First-principles data

Q: What does r²SCAN give for orthorhombic Zn2BeO3 (Imm2) (absolute temperature 300 K)?
A: The lattice thermal conductivity (κ_l) along [100] is 25 W/m-K, the b-direction phonon thermal conductivity k_ph is 23 W/m-K and the κ_L along c is 21 W/m-K.

Q: What does r2SCAN+rVV10 give for monoclinic ZrTeSe4 (P2/m) (absolute temperature 300 K)?
A: The lattice thermal conductivity (κ_l) along [100] is 1.1 W/m-K, the b-direction phonon thermal conductivity k_ph is 4.7 W/m-K and the κ_L along c is 4.5 W/m-K.

Q: What does r2SCAN+rVV10 give for trigonal cesium hexachlorocerate(IV) (P-3m1) (absolute temperature 300 K)?
A: The lattice contribution to the thermal conductivity is 0.52 W/m-K, the κ_L (isotopically pure) is 0.52 W/m-K, the phonon thermal conductivity for a grain size of 100 nm is 0.47 W/m-K, the phononic thermal diffusivity is 0.41 mm²/s, the C_V per unit volume is 1.26 MJ/(m³ K) and the heat-capacity-weighted anharmonic linewidth-to-frequency ratio in percent is 6.7.

Task: estimate the r²SCAN result for hexagonal La3BeScS7 (P6_3) (absolute temperature 300 K).
Answer: lattice thermal conductivity (κ_l) along [100] 1.8 W/m-K, b-direction phonon thermal conductivity k_ph 1.8 W/m-K and κ_L along c 3.1 W/m-K

Q: What does r2SCAN+U give for AgFe(CO3)2 (R-3) (at 300 K)?
A: The lattice thermal conductivity (κ_l) along [100] is 4.1 W/m-K, the b-direction phonon thermal conductivity k_ph is 4.1 W/m-K and the κ_L along c is 1.9 W/m-K.

Q: What does r²SCAN give for monoclinic Y2OS2 (P2_1/c) (absolute temperature 600 K)?
A: The lattice thermal conductivity (κ_l) along [100] is 1.9 W/m-K, the b-direction phonon thermal conductivity k_ph is 2.4 W/m-K and the κ_L along c is 2.0 W/m-K.

Q: What does r²SCAN give for tetragonal Ca2ZnBiN (P4/mmm) (absolute temperature 600 K) (remark: metallic, and in good metals electrons carry most of the heat; the lattice part leaves out scattering by electrons, so may be too high)?
A: The lattice thermal conductivity (κ_l) along [100] is 1.7 W/m-K, the b-direction phonon thermal conductivity k_ph is 1.7 W/m-K and the κ_L along c is 2.2 W/m-K.

Task: estimate the r2SCAN+U result for MgMnO3 (R-3) (at 300 K).
Answer: lattice contribution to the thermal conductivity 22 W/m-K, κ_L (isotopically pure) 23 W/m-K, phonon thermal conductivity for a grain size of 100 nm 12 W/m-K, phononic thermal diffusivity 7.4 mm²/s, C_V per unit volume 3.02 MJ/(m³ K) and heat-capacity-weighted anharmonic linewidth-to-frequency ratio in percent 0.78

Q: What does r²SCAN give for CaTiTeO6 (P312) (at 300 K)?
A: The lattice thermal conductivity (κ_l) along [100] is 8.4 W/m-K, the b-direction phonon thermal conductivity k_ph is 8.4 W/m-K and the κ_L along c is 4.5 W/m-K.

Task: estimate the r²SCAN result for rhombohedral SmZnPO (R-3m) (absolute temperature 300 K).
Answer: lattice contribution to the thermal conductivity 9.1 W/m-K, κ_L (isotopically pure) 9.4 W/m-K, phonon thermal conductivity for a grain size of 100 nm 4.9 W/m-K, phononic thermal diffusivity 4.3 mm²/s, C_V per unit volume 2.12 MJ/(m³ K) and heat-capacity-weighted anharmonic linewidth-to-frequency ratio in percent 1.8

Task: estimate the r2SCAN+rVV10 result for trigonal CdZn4Te5 (P3m1) (absolute temperature 300 K).
Answer: lattice contribution to the thermal conductivity 5.8 W/m-K, κ_L (isotopically pure) 6.0 W/m-K, phonon thermal conductivity for a grain size of 100 nm 3.1 W/m-K, phononic thermal diffusivity 4.3 mm²/s, C_V per unit volume 1.36 MJ/(m³ K) and heat-capacity-weighted anharmonic linewidth-to-frequency ratio in percent 1.4

Q: What does r²SCAN give for IrSiTe (P21/c) (at 300 K)?
A: The lattice thermal conductivity (κ_l) along [100] is 24 W/m-K, the b-direction phonon thermal conductivity k_ph is 30 W/m-K and the κ_L along c is 29 W/m-K.

Task: estimate the r2SCAN+U result for VSiO(PO4)2 (P4/ncc) (at 600 K).
Answer: lattice thermal conductivity (κ_l) along [100] 2.5 W/m-K, b-direction phonon thermal conductivity k_ph 2.5 W/m-K and κ_L along c 2.1 W/m-K

Q: What does r2SCAN+U give for rhombohedral Sr3Cr(BO3)3 (R-3) (absolute temperature 300 K)?
A: The lattice thermal conductivity (κ_l) along [100] is 2.8 W/m-K, the b-direction phonon thermal conductivity k_ph is 2.8 W/m-K and the κ_L along c is 3.9 W/m-K.

Q: What does r²SCAN give for Nd2Ta2O7Cl2 (C2/m) (at 300 K)?
A: The lattice thermal conductivity (κ_l) along [100] is 4.4 W/m-K, the b-direction phonon thermal conductivity k_ph is 11 W/m-K and the κ_L along c is 4.4 W/m-K.

Task: estimate the r²SCAN result for monoclinic Y4N2S3 (C2/m) (absolute temperature 600 K).
Answer: lattice contribution to the thermal conductivity 4.4 W/m-K, κ_L (isotopically pure) 4.4 W/m-K, phonon thermal conductivity for a grain size of 100 nm 3.2 W/m-K, phononic thermal diffusivity 2.4 mm²/s, C_V per unit volume 1.87 MJ/(m³ K) and heat-capacity-weighted anharmonic linewidth-to-frequency ratio in percent 2.4

Q: What does r²SCAN give for tetragonal Cs2MgH4 (I4/mmm) (absolute temperature 300 K)?
A: The lattice thermal conductivity (κ_l) along [100] is 6.4 W/m-K, the b-direction phonon thermal conductivity k_ph is 6.4 W/m-K and the κ_L along c is 1.7 W/m-K.

Q: What does r²SCAN give for dolomite-type BaSn(BO3)2 (absolute temperature 600 K)?
A: The lattice contribution to the thermal conductivity is 2.1 W/m-K, the κ_L (isotopically pure) is 2.1 W/m-K, the phonon thermal conductivity for a grain size of 100 nm is 1.8 W/m-K, the phononic thermal diffusivity is 0.78 mm²/s, the C_V per unit volume is 2.73 MJ/(m³ K) and the heat-capacity-weighted anharmonic linewidth-to-frequency ratio in percent is 5.0.

Task: estimate the r2SCAN+rVV10 result for hexagonal WMo3S8 (P-6m2) (absolute temperature 300 K).
Answer: lattice thermal conductivity (κ_l) along [100] 130 W/m-K, b-direction phonon thermal conductivity k_ph 130 W/m-K and κ_L along c 1.4 W/m-K

Task: estimate the r2SCAN+U result for orthorhombic MgGaMoO4 (Imma) (absolute temperature 300 K).
Answer: lattice contribution to the thermal conductivity 31 W/m-K, κ_L (isotopically pure) 32 W/m-K, phonon thermal conductivity for a grain size of 100 nm 13 W/m-K, phononic thermal diffusivity 11 mm²/s, C_V per unit volume 2.80 MJ/(m³ K) and heat-capacity-weighted anharmonic linewidth-to-frequency ratio in percent 0.73

Task: estimate the r2SCAN+rVV10 result for AgScTe2 (P-421m) (at 300 K).
Answer: lattice contribution to the thermal conductivity 1.2 W/m-K, κ_L (isotopically pure) 1.2 W/m-K, phonon thermal conductivity for a grain size of 100 nm 0.92 W/m-K, phononic thermal diffusivity 0.81 mm²/s, C_V per unit volume 1.52 MJ/(m³ K) and heat-capacity-weighted anharmonic linewidth-to-frequency ratio in percent 3.8

Q: What does r²SCAN give for monoclinic SrMg2Ga2N4 (Cm) (absolute temperature 600 K)?
A: The lattice thermal conductivity (κ_l) along [100] is 3.4 W/m-K, the b-direction phonon thermal conductivity k_ph is 6.2 W/m-K and the κ_L along c is 3.3 W/m-K.

Q: What does r2SCAN+rVV10 give for Pt2Se3S (P-3m1) (at 300 K)?
A: The lattice thermal conductivity (κ_l) along [100] is 48 W/m-K, the b-direction phonon thermal conductivity k_ph is 48 W/m-K and the κ_L along c is 3.0 W/m-K.

Task: estimate the r2SCAN+rVV10 result for orthorhombic Ca2MgBi2 (Cmc2_1) (absolute temperature 300 K).
Answer: lattice thermal conductivity (κ_l) along [100] 1.6 W/m-K, b-direction phonon thermal conductivity k_ph 1.1 W/m-K and κ_L along c 0.87 W/m-K